Task: estimate the DFT (r2SCAN) result for Zr on Y's site next to interstitial O in cubic Y2O3 in Ia-3 (charge -1, C1 symmetry).
Answer: O-Zr bond distance at the defect site 2.058 Å and net spin magnetic moment 0 μ_B